ordered Si1.5Ge0.5C [Cmc21] by PET-OMAD-S (machine-learned potential) => mean atomic volume 13.1 Å³ per atom
BiSbIBr5, sheet, +2.25% biaxial strain in its plane by DFT-LDA => strain energy 2.981 meV atom⁻¹, mean normal membrane stress (tension positive) 0.372 N/m
Pd2GeSi [Pmn21], +1.5% biaxial strain in the (001) plane by DFT (r2SCAN) => d_max from Ge to its first coordination shell 2.925 Å, strain along the (001) plane normal -1.453 %
TiZrHfPb3O9 [P3m1] by DFT (PBEsol) => calculated direct band gap 2.793 eV
ordered Ga0.5Al1.5O3 [Cm], +3.6% shear strain between [100] and [010] by DFT (PBEsol) => harmonic mean of the directional hole effective masses 4.059 mₑ, strain energy 4.445 meV atom⁻¹, shear stress τ 4.087 GPa
SnPbSeTe [P4/mmm], -1% biaxial strain in the (001) plane by DFT (PBEsol) => strain along the (001) plane normal 0.101 %
ordered SnS1.75Se0.25 [P3m1], +1.2% biaxial strain in the (0001) plane by PBE+D3(BJ) => mean atomic volume 23.2 Å³ per atom
ordered Sc0.5Al0.5N [R-3m], +2% uniaxial strain along [11-20] by optB88-vdW => mean atomic volume 10.0 Å³ per atom
Ge2Y2O5 [P-3m1] by PBE0 => calculated direct band gap 2.262 eV
La3Si2 [P4/mbm], -1.5% biaxial strain in the (110) plane, other dimensions held by SevenNet-0 (machine-learned potential) => strain energy 4.554 meV atom⁻¹, average in-plane stress (tensile positive) -1.810 GPa
ReTaS2Se2 [P3m1] by DFT-LDA (remark: doubtful: it includes the strain energy of another functional's geometry) => E_form -0.67 eV atom⁻¹
Ni2MnP [Fm-3m] by DFT (PBEsol) => mean atomic volume 11.0 Å³ per atom